DFT results

Compound  Symmetry  System  Theory  Remark  Result
Zr2TaRh  P4/mmm  (110) surface, 9.3 Å film  hybrid DFT (HSE06)  doubtful: it includes the strain energy of another functional's geometry  surface energy 1.91 J/m2
trigonal HgZn$_3$STe$_3$  P3m1  neutral Hg on the Zn site (next to 3 S and 1 Te), 32-atom cell  TM  -  theoretical gap between filled and empty levels 0.000 eV
Ti2CuSn  P4/mmm  Pt substituting for Cu, 1 in 8  hybrid DFT (HSE06)  -  density of states within about 0.4 eV of the Fermi level 0.718 states/eV per atom
monoclinic Ge$_2$N$_2$O  Cm  Ge-site Li, 1 in 12  HISS  doubtful  theoretical widest gap near the Fermi level 2.848 eV